Simulation summary

Crystal  Symmetry  Case  Method  Result
Ti2IrRhCo2Al2  P-4m2  Cu substituting for Co (site 1 of 2), 1 in 8  PET-OMat-S (machine-learned potential)  ΔE_sub 0.75 eV
In₂Ga₅P₄As₃  Cm  point defect Sn_Ga (site 2 of 5), 1/10 substitution  PET-MAD-S 1.6 (machine-learned potential)  ΔE_sub 0.97 eV
CsMnInCl₆  P312  -  r2SCAN  V/N 32.9 Å³/atom
V₈Au  I4/mmm  (100) surface, 4.4 Å slab  r2SCAN  average DOS within approximately ±0.2 eV of the Fermi level 1.115 states/eV per atom